DFT-HSE06 run on (001) silicon with a SiO₂ overlayer, Si dangling bond (backed by three Si, a model of the Pb1 centre) with added O near the interface, 0.7 Å into the Si from interface 2 (remark: one site in one model; one charge is only metastable; a lower structure may be missing; the passivant also bonds to other atoms; the defect moves or rebonds away from this site; a nearby site is lower; this method missed its lab check) finished: Fermi energy relative to the Si VBM at which charge states 0 and -1 are equally stable = 1.24 eV